DFT results

With DFT (PBEsol), we obtain for Co4 Hf1 Si4 Zr1 [C2/m] (under uniaxial strain of +1% in the [100] direction) a lattice constant a of 10.34 Å, a lattice constant b of 3.687 Å, a lattice constant c of 7.385 Å, a density of 7.823 g/cm³, a mean distance to the nearest neighbour of 2.343 Å and a shortest distance from Co to its first shell of neighbours of 2.213 Å. With MACE-MPA-0 (machine-learned potential), we obtain for CuInIr4O8 [F-43m] a longitudinal speed of sound in a polycrystal of 3.812 km/s, a transverse speed of sound in a polycrystal of 1.094 km/s and an elastic Debye temperature of 160.5 K. With rigid-ion Morse (force field), we obtain for K2NiF4-type Sr₂SnO₄ [I4/mmm] (-2.4% equibiaxial strain in (100)) a volume of 14.5 Å³ per atom. Calculations on OsFe2Pt [P4/mmm] with r2SCAN meta-GGA yield a density of states within about 0.4 eV of the Fermi level of 0.650 states/eV per atom and a largest spin moment on one atom of 3.002 μB. With r2SCAN meta-GGA, we obtain for Cl1 K4 P1 [R-3m] a formation energy of -0.91 eV per atom. Calculations on In1 Li1 Te2 [P3m1] with PET-MAD-S 1.6 (machine-learned potential) yield an elastic constant C44 of 5.12 GPa, a Poisson's ratio (Hill average) of 0.332, a longitudinal speed of sound in a polycrystal of 2.735 km/s, a transverse speed of sound in a polycrystal of 1.372 km/s and an elastic Debye temperature of 143.1 K. Calculations on Hf1 O6 Pb2 Sn1 [Amm2] with DFT (PBEsol) yield a volume of 13.9 Å³ per atom. Calculations on wurtzite CdTe [P6₃mc] (+1% equibiaxial strain in (0001)) with DFT (PBE) yield a strain normal to the (0001) plane of -0.710 %. Calculations on Mg6 S7 Zn1 [R-3m] (under uniaxial strain of -0.75% in the [0001] direction) with MACE-MPA-0 (machine-learned potential) yield an energy relative to the unstrained cell of 0.390 meV/atom and a uniaxial stress, positive in tension of -0.946 GPa. With DFT (PBE), we obtain for La1 O8 Ta2 Y1 [P2] (+0.8% equibiaxial strain in (001)) a theoretical smallest direct gap of 4.159 eV. With DFT (PBEsol), we obtain for Bi2 Fe1 O6 Ru1 [R3] ((0001) in-plane biaxial strain of -1.5%, no out-of-plane cell relaxation) a largest spin moment on one atom of 3.540 μB, an energy relative to the unstrained cell of 7.742 meV/atom and a mean in-plane stress, positive in tension of -6.590 GPa. With MACE-MPA-0 (machine-learned potential), we obtain for CdZnIn4O8 [F-43m] (+1% biaxial strain in the (110) plane) an energy relative to the unstrained cell of 1.868 meV/atom and a mean in-plane stress, positive in tension of 2.127 GPa. With DFT-LDA, we obtain for tetragonal perovskite BaTiO₃ (-1.5% equibiaxial strain in (001)) a mean electronic relative permittivity of 6.085, a long-wavelength refractive index (mean over directions) of 2.467 and a birefringence (extraordinary less ordinary index) of -0.182. In experiments on unstrained BaTiO3 (P4mm), the electronic permittivity is 5.76 (approximate, square of visible refractive index 2.4) and the refractive index is 2.4 (average index). In experiments on unstrained BaTiO3 (tetragonal, P4mm), the size of the birefringence is 0.072 (single crystal, at 546.1 nm). Calculations on Cd3 Se1 Te2 [Imm2] (under an applied pressure of 4 GPa) with PET-MAD-S 1.6 (machine-learned potential) yield a volume of 30.4 Å³ per atom. Calculations on O6 Te1 W1 [Pmma] with r2SCAN meta-GGA yield a volume of 13.5 Å³ per atom. Calculations on Cu2 In1 O4 Sc1 [P-3m1] (-1% equibiaxial strain in (0001)) with DFT (PBE) yield a lattice constant a of 3.269 Å, a lattice constant c of 11.65 Å, a density of 5.404 g/cm³, a mean distance to the nearest neighbour of 1.926 Å, a shortest distance from Cu to its first shell of neighbours of 1.840 Å and a longest distance from Cu to its first shell of neighbours of 1.859 Å.